Computed values

| Crystal | Symmetry | Theory | Volume [Å³ per atom] |
|---|---|---|---|
| HfB2O5 | P21/c | HSE06 | 8.5 |